Compound	Space group	Case	Method	Remark	Result
ordered Sc₀.₁₂₅Al₀.₈₇₅N	Cm	interstitial silicon atom (Siᵢ), ordered alloy	DD-RSH-CAM	a lower state may be missing; not converged with the cell's size; this method missed its lab check	ε(0/-1) − Ev 4.25 eV; Ec − ε(0/-1) 1.76 eV
Hf₀.₅Zr₀.₅O₂:(Al,H) in the polar Pca2₁ phase, 6.25% cation-site Al and 3.12% anion-site H	-	σ = 0, single SQS configuration, Hf₁₅Zr₁₅Al₂O₆₂H₂	LDA	-	⟨ε^S⟩, static relative permittivity 23.3; clamped static relative permittivity along a (long axis) 19.7; static dielectric tensor component ε22 at constant strain 24.8; static relative permittivity εr along the polar c-axis at constant strain 25.5
aniline adsorbed on bare α-Al2O3(1-102)	-	non-dissociative adsorption, θ = 0.82 nm⁻²	r2SCAN+rVV10	-	adsorption energy, negative when adsorption is favourable -1.97 eV
zinc-blende Si₀.₅Ge₀.₅	-	fluorine–boron complex (Fᵢ–B_Si), an ordered alloy, charge -1, spin 1/2, about C3v symmetry, nucleus: Ge with 4 Si at 2.39 to 2.40 Å, 3.32 Å from the atom with the most spin, mean of 3 alike	DD-PBE0 on HSE06 geometries	this charge is never the stable one; probably depends on the cell's size; the isotropic part lacks core polarization	isotropic ⁷³Ge hyperfine constant -16.2 MHz; ⁷³Ge axial hyperfine parameter b (defined by A∥ = a + 2b) 0.22 MHz
H₂O* → OH* + H* on Mo(321) already carrying 7.2 × 10¹⁴ Br adatoms/cm²	-	cell cross-section 1.11 nm^2	optB88-vdW//rev-vdW-DF2	the same calculation in rev-vdW-DF2 missed its lab check on clean surfaces' barriers	intrinsic activation energy of the surface step, from the adsorbed reactant 0.57 eV; Ea,rev (from separately adsorbed products) 1.82 eV; ΔETS relative to the clean surface (gas-phase reference for both) 0.31 eV
N_O defect near the interface between amorphous HfO₂ and the amorphous In₃GaZn₂O₈ beneath it	-	6.4 Å into the amorphous In3GaZn2O8 from interface 1, at a site bonded to 1 Ga + 2 In + 1 Zn, Fermi level at the VBM of amorphous In3GaZn2O8, against N2 molecules and O2 molecules	HSE06	one site in one model; includes a wider rearrangement of the stack; not converged with the cell's size; its depth differs with its charge; not checked against measurements	formation energy of the defect with charge q = +5 -2.73 eV; formation energy of the defect with charge q = +4 -1.65 eV
Ta2N	P-31m	P trapped at a vacancy of Ta, P next to 5 Ta and 1 N, host N displaced off the lattice sites, including the vacancy's formation, P taken from P2 gas, removed Ta referred to the pure element	PBEsol on rescaled r2SCAN geometries	not checked against measurements	dissolution energy neglecting zero-point vibrations 1.43 eV; solution energy including r2SCAN zero-point energy 1.48 eV
β-Si₃N₄(0001) with NH₂ at 6.0 × 10¹⁴ cm⁻² and NH at 6.0 × 10¹⁴ cm⁻²	-	reaction N-H* + Al(NMe2)3 → N-Al(NMe2)2* + HNMe2 (first ligand exchange), slab area 1.50 nm² per cell	HSE06-D3(BJ)//r2SCAN+rVV10	r2SCAN+rVV10 missed its lab check on barriers; the path ends above the lowest product, and the step's own rise may be far lower	overall barrier height including desorption, max(Ej − Ei) over all states i and later states j 1.51 eV
HfSi2	Cmcm	free-standing 0.92 nm diameter [100] nanowire, 15 atoms per repeat, as Hf5Si10, 300 K, current along the wire	RPBE on rescaled r2SCAN geometries	not checked against measurements; partly reconstructed from the ideal cut; its moments gain little, and may vanish with more k-points	ballistic conductance at -0.2 eV relative to the Fermi level 3.93 G₀; ballistic conductance at -0.1 eV relative to the Fermi level 2.33 G₀; ballistic conductance at +0.1 eV relative to the Fermi level 2.94 G₀; ballistic conductance at +0.2 eV relative to the Fermi level 3.31 G₀
interstitial F in amorphous In-Zn oxide (In:Zn = 2:1)	-	mean over 3 sites with 2 In + 1 Zn around the defect's anion	HSE06	a learned potential made the glass; not checked against measurements; a lower hop is often missed; one hop doesn't show how mobile it is	lowest single-hop migration barrier of F, charge -1 1.07 eV
H at the (114)[11̄0] Σ9 STGB of fcc Ir	-	interstitial, 3.19 solute atoms/nm²	PBEsol + SOC + Landauer transport	the same calculation in r2SCAN missed its lab check on pure metals' clean boundaries; a lower structure may exist; may not be converged	solute contribution to the specific grain boundary resistance -0.047 fΩ m²; Sharvin-corrected specific resistance 0.537 fΩ m²; 1 − T̄ (T̄ = mean electron transmission probability) 51.1 %; G/A (Landauer) 0.9517 ×10¹⁵ S/m²
CH₃C(C)NCCHN(ads) → CH₃C(C)NC(ads) + HCN(ads) on CoAl(110) (Al/Co termination, Al precoverage 14.3 nm⁻²)	-	cell cross-section 0.91 nm^2	optB88-vdW//rev-vdW-DF2	not checked against measurements; an adsorbed state may be short-lived	reaction energy with each species adsorbed separately 0.58 eV
zinc-blende ZnS	-	zinc–sulfur divacancy (Vac_Zn–Vac_S), ground-state configuration in each charge state	DD-r2SCAN	not checked against measurements	P_min (q = -2, EF at VBM), lowest principal value of the elastic dipole tensor Pij (P > 0 for expansion) -17.2 eV; middle of the three eigenvalues of the elastic dipole P, charge state q = -2, Fermi level pinned at the VBM, P > 0 for expansion -17.2 eV; maximum principal elastic dipole, charge -2, EF − E_VBM = 0 (positive for expansion) -10.3 eV
regular bond between Si and O near the interface of amorphous SiO₂ on β-phase Ga₂O₃(2̄01)	-	1.7 Å into the amorphous SiO2 from interface 1, total charge 0, reaction: Si-O + HF → Si-F + H-O	HISS	one path at one site in one model; the bonds that change differ from those named; an end point may not be fully relaxed; the top is that of the reactants' approach, before the bond breaks; not checked against measurements	transition-state energy, ETS, with the bare neutral site and HF in the gas phase as the energy zero 0.95 eV
adsorbate-free Rh (111) facet	-	surface Rh atom (bonded to H and 9 Rh, and to Si of the adsorbate; 0.1 Å above the adsorbate-free surface's top heavy atom) beside reacted SiH2 (split into SiH (on Rh) and H (on Rh)), surface coverage 1.01 nm⁻²	r2SCAN on r2SCAN+rVV10 geometries	other products may be lower	Rh Bader charge (ground state) -0.31 e; Bader charge on Rh in the core-hole state, including the charge of the hole -0.35 e
monoclinic Ga₂O₃	-	phosphorus incorporated on the oxygen sublattice (P_O), O site with 4 Ga ligands, mean bond length 2.01 Å, net spin moment 0 μB when the charge is +5 and 1 μB when it is +4	HISS	it has rearranged away from the named sites; the same atoms are lower as another defect; one charge is never the lowest (negative U); an unsure charge correction; from an extrapolated curve; such barriers missed their lab check, and real ones can be far lower	classical electron capture barrier at charge +5 from the configuration coordinate diagram 0.00 eV; electron capture barrier from Marcus theory (initial charge state +5) 0.01 eV
W	Im3̄m	atomic H adsorbate on the (110)-oriented surface, H adsorbed at the step of unreconstructed (5 4 1̄) (step line along [11̄1], 11.6 Å terraces), one per 8.2 Å of step, bonded to 2 W of the terrace and 1 W of the step edge	PBEsol	not checked against measurements; on a coarse k-mesh; may be a saddle	E − E(most stable step site) 0.27 eV
amorphous HfO₂ with a surface OH density of 6.7 nm⁻²	-	I atom (bonded to Ti; accepting 2 H bonds from O; one of 3 alike) of intact adsorbed TiI4, surface coverage 0.84 nm⁻²	PBEsol ΔSCF on r2SCAN+rVV10 geometries	not checked against measurements; one small patch, and a learned potential made the glass	core-level I 3d5/2 binding-energy shift (relative to I bonded to Ti in gaseous titanium tetraiodide) -2.57 eV
a 2-atom Sn cluster on α-cristobalite SiO2(101) with 2.4 OSiMe3 and 2.4 OH per nm²	-	lowest form found, unreacted with the surface	HSE06+D3(BJ)//r2SCAN+rVV10	the same calculation in r2SCAN+rVV10 missed its lab check; may include a change of the surface itself; an atom lies within the surface	Eb = (E_slab + n E_atom − E_cluster/slab)/n 1.65 eV
gas-phase silylation reaction IrCl₃ + SiHCl₃ → Ir(SiCl₃)Cl₂ + HCl	-	-	PBE0-D3(BJ)//ωB97X-D3(BJ)	not checked against measurements; strong spin-orbit coupling is left out	enthalpy change of the reaction at 298 K -86.7 kJ mol⁻¹
SiO₂/GaN structure with polar interfaces	-	added F atom (bonded to 1 Ga at 1.76 Å; 0.9 Å into the amorphous SiO2 from the interface at the Ga face (0001) of GaN) at a Ga dangling bond (backed by three N) with added F (charge 0; at the interface at the Ga face (0001) of GaN) in a stack	r2SCAN ΔSCF on HSE06 geometries	atoms' shifts narrowly missed their lab check; one small model of the interface	F 1s BE referenced to the GaN VBM (calibrated to a single experimental peak) 681.85 eV
Σ9 (221) symmetric tilt grain boundary about the [11̄0] axis in CsCl-type NiAl with Co in place of Al	-	solute concentration per unit boundary area: 1.35 nm⁻²	LDA + Landauer transport	the same calculation in r2SCAN missed its lab check on pure metals' clean boundaries; a lower structure may exist; what a magnetic solute adds depends strongly on the functional; may not be converged	solute contribution to the specific grain boundary resistance 0.1 fΩ m²; Sharvin-corrected specific resistance 1.14 fΩ m²; 1 − T̄ (T̄ = mean electron transmission probability) 54.9 %; G/A (Landauer) 0.4809 ×10¹⁵ S/m²
Al₂Pt	Fm3̄m	unsupported (100) film with a thickness of 3.15 nm, made, 21-layer slab, Al-terminated on both sides	r2SCAN	-	N(EF) 0.361 states/(eV atom)
the reaction IrCl(CO)3* → Ir(CO)3* + Cl* on Si-terminated IrSi(011) (axes b < a < c) precovered with 3.8 N(CH3)2 per nm²	-	1.57 nm² cell	harmonic transition-state theory on RPBE//rev-vdW-DF2	it may split as it lands; may be too fast, as any rise to the separated fragments isn't counted; the reactant is unbound in this method, so this means little	log10 of the forward rate constant in s⁻¹ at 200 °C 11.3; log10 of the forward rate constant in s⁻¹ at 300 °C 11.4; log10 of the forward rate constant in s⁻¹ at 400 °C 11.6
clean CoSi₂(111) surface with Si–Co–Si trilayer termination	-	I atom (bonded to Co and Si of the surface) of reacted TiI4 (split into I3Ti (on Co and Si) and I (on Co and Si)), surface coverage 0.91 nm⁻²	RPBE ΔSCF on r2SCAN+rVV10 geometries	not checked against measurements; other products may be lower	core-level I 3d5/2 binding-energy shift (relative to I bonded to Ti in gaseous titanium tetraiodide, after adding the adsorbate-free surface's work function) -1.49 eV
transition state of the gas-phase ligand exchange Cu(iPr-amd) + SiCl4 → CuCl + SiCl3N(C(CH3)(NCH(CH3)2))(CH(CH3)2)	-	singlet path; iPr-amd: N,N'-diisopropylacetamidinate	ωB97X-D3(BJ)	-	magnitude of ν_imag 132 cm⁻¹; total Hirshfeld charge of the reactant 1 fragment -0.03 e
TaN/o-Hf₀.₅Zr₀.₅O₂/TaN stack in short circuit ((001)-oriented Pca2_1 film, Ta-terminated (111) electrodes)	-	8 cation planes thick, ordered alloy, rock-salt TaN strained to fit the film, abrupt single-domain model, polarization counted from cubic fluorite, with 1/2 O removed and 1/2 N added for each outermost cation at its top interface, polarized toward the top interface	PBEsol with a finer k-mesh on r2SCAN+rVV10 geometries	the same calculation in HSE06 missed its lab check; an electrode reconstructed; a band edge is near the Fermi level in r2SCAN+rVV10, so carriers may spill into the film; electrons in the film probably pin an interface's barrier	n-type SBH (polarization away from the interface) 0.76 eV; conduction-band offset from the electrode Fermi level (P toward the interface) 0.19 eV; hole SBH at the interface on the tail side of the polarization vector 3.27 eV; p-type SBH (polarization into the interface) 3.84 eV
low-density amorphous structure of InGaZnO₄ at 5.24 grams per cubic centimetre	-	In atom (neighbours O at 2.11, 2.15, 2.16, 2.19, 2.27 and 2.35 Å; nearest metal In at 3.14 Å; 4.57 Å from the defect) at an O vacancy holding one H (charge 0; as H on metal; the missing O was bonded to 2 In and 2 Zn; nearest metals Zn at 1.8 Å, Zn at 2.0 Å, Ga at 3.3 Å, In at 3.3 Å and In at 3.4 Å)	HSE06 on r2SCAN geometries	a learned potential made the glass; it may ionize in a larger cell; this form is never the stable one in HSE06	spin-up minus spin-down s-electron count in the atomic PAW sphere 0.004 electrons; spin-up minus spin-down p occupancy of the atom's PAW sphere 0.000 electrons; nd↑ − nd↓ in the atom's PAW sphere 0.000 electrons
Co	P6₃/mmc	stretched along [21̄1̄0], otherwise unconstrained	r2SCAN	-	true axial stress σt under 1% tensile strain 1.58 GPa; true axial stress σt under 1.75% tensile strain 2.56 GPa; true axial stress σt under 2.1% tensile strain 2.92 GPa; true axial stress σt under 2.5% tensile strain 3.25 GPa; true axial stress σt under 3.1% tensile strain 3.34 GPa
bare RuAl(110)	-	ordered monolayer of the carboxylic acid C8H8O2 (R-COOH → RCOO* + ½ H2, R = benzyl), 3.19 molecules per nm², 2 per cell	BEEF-vdW on rev-vdW-DF2 geometries	not checked against measurements; r2SCAN+rVV10's magnetism here may be an artefact; a ring has leant over, and binds through its carbons	energy of reaction per attached molecule starting from the unfunctionalised substrate and the gas (negative if downhill) -1.12 eV
near-interfacial H_i defect in an a-HfO₂/a-In₂O₃ stack	-	on the a-In₂O₃ side, 0.9 Å from interface 1, bonds: 1 O at charge +1, 1 In at charge -1, Fermi level at the valence band maximum of a-In₂O₃, chemical potential from H₂ molecules	HISS	one site in one model; its depth differs with its charge; not checked against measurements	formation energy of the defect with charge q = -1 4.21 eV
t-Hf₀.₅Zr₀.₅O₂ (100) slab in vacuum (P42/nmc, 8 cation layers)	-	Miller indices referred to a 3.6 × 3.6 × 5.2 Å cell, alternating Hf and Zr planes, 5 H₂O adsorbed per 37 Å² cell on each surface	r2SCAN+rVV10	not checked against measurements; it may have no barrier to the lower form; some molecules are loosely bound and turn easily; sensitive to the arrangement of H; only metastable; the k-mesh can miss a band edge	ionisation energy (mean of both faces) 5.96 eV; electron affinity averaged over both surfaces 1.27 eV